Simulation summary

Crystal & Symmetry & Case & Method & Near-Fermi-level density of states (DOS, window half-width ≈ 0.2 eV) [states/eV per atom] \\
\hline
Pd$_5$AuAl$_6$ & #10 & (001)-oriented surface, 6.5 Å film & HSE & 0.343 \\